Computed values

r²SCAN with half a core hole gives an O atom (neighbours Ga at 1.81 Å (which has 4 O), Ga at 1.88 Å (5 O), Zn at 1.97 Å (5 O)) in amorphous InGaZnO4 (cooled at 270 K/ps) (defect-free, quenched sample 4, 1 eV broadening, energy scale calibrated to ZnO's measured peak) (remark: not checked against measurements; a learned potential made the glass) an absolute height of the 1st of 4 peaks in the oxygen K-edge absorption spectrum of 1.49 Mb, an oxygen K-edge photoabsorption cross section at peak 2 of 4 of 0.66 Mb, a σ_abs at the 3rd of 4 O K-edge peaks of 0.62 Mb and a peak absorption cross section σ_peak at the oxygen K edge (4th peak out of 4) of 0.46 Mb.

LAK with a full core hole on r²SCAN geometries gives an O atom (of a hydroxyl; neighbours Zn at 1.99 Å (which has 5 O), Ga at 2.07 Å (5 O), In at 2.24 Å (6 O); H at 1.025 Å; 1.03 Å from the defect) at interstitial H (charge +1; as a hydroxyl; nearest metals Zn at 2.3 Å, In at 2.6 Å, Ga at 2.7 Å, In at 2.7 Å and In at 2.9 Å) in amorphous In-Ga-Zn oxide (In:Ga:Zn = 4:1:1) (1 eV broadening, energy scale calibrated to ZnO's measured peak) (remark: not checked against measurements; a learned potential made the glass; includes a lasting rearrangement of the glass) an absolute height of the 1st of 2 peaks in the oxygen K-edge absorption spectrum of 0.61 Mb and an oxygen K-edge photoabsorption cross section at peak 2 of 2 of 1.20 Mb.

r²SCAN with half a core hole predicts that an O atom (neighbours Ga at 1.85 Å (which has 4 O), Zn at 1.96 Å (4 O), Zn at 2.06 Å (4 O), In at 2.27 Å (6 O); 2.86 Å from the defect) at an O vacancy (charge +2; the missing O was bonded to 1 In, 1 Ga and 2 Zn; nearest metals Zn at 2.4 Å, In at 2.4 Å, Zn at 2.6 Å, Ga at 2.8 Å and Ga at 3.6 Å) in amorphous InGaZnO_x (In/Ga/Zn molar ratio 1/1/2) (1 eV broadening, energy scale calibrated to ZnO's measured peak) (remark: not checked against measurements; a learned potential made the glass; includes a lasting rearrangement of the glass) has an absolute height of the 1st of 5 peaks in the oxygen K-edge absorption spectrum of 0.76 Mb, an oxygen K-edge photoabsorption cross section at peak 2 of 5 of 1.02 Mb, a σ_abs at the 3rd of 5 O K-edge peaks of 1.04 Mb, a peak absorption cross section σ_peak at the oxygen K edge (4th peak out of 5) of 0.62 Mb and a peak absorption cross section σ_peak at the oxygen K edge (5th peak out of 5) of 0.42 Mb.

r²SCAN with a full core hole gives an O atom (neighbours In at 2.05 Å (which has 5 O), In at 2.11 Å (6 O), In at 2.15 Å (6 O)) in amorphous indium-gallium oxide (3:1 In:Ga) (defect-free, quenched sample 1, 1 eV broadening, energy scale calibrated to ZnO's measured peak) (remark: not checked against measurements; a learned potential made the glass) an absolute height of the 1st of 4 peaks in the oxygen K-edge absorption spectrum of 1.40 Mb, an oxygen K-edge photoabsorption cross section at peak 2 of 4 of 0.58 Mb, a σ_abs at the 3rd of 4 O K-edge peaks of 0.54 Mb and a peak absorption cross section σ_peak at the oxygen K edge (4th peak out of 4) of 0.44 Mb.